Computed values

## substrate-free HfO2 film with a thickness of 6 cation layers, cut parallel to the (010) plane of the polar Pca21 crystal, polar axis c, 2×1 cell, bare, doped with 2 Gd for Hf and 1 O vacancy per 53 Å² cell, dopants in the second cation layer at the face with the higher vacuum level before doping
LDA on r²SCAN+rVV10 geometries results
remark: not checked against measurements
E_sol (from bixbyite Gd2O3, releasing m-HfO2): -0.342 eV per Gd
doping-induced change in the work function difference between faces (initially higher vacuum-level face minus initially lower): -0.41 eV